Computed values

trifluoroacetylacetone (enol) adsorbed on bare Co(0001), coverage 1.19 × 10¹⁴ cm⁻², molecular state | r2SCAN+rVV10 | shortest bond length between an C atom of the adsorbate and an Co atom of the surface: 1.95 angstrom | shortest bond length between an O atom of the adsorbate and an Co atom of the surface: 2.03 angstrom | largest C-O bond length change upon adsorption: 0.120 angstrom | largest adsorption-induced change in C-C bond length: 0.106 angstrom | largest O-H bond length change upon adsorption: -0.061 angstrom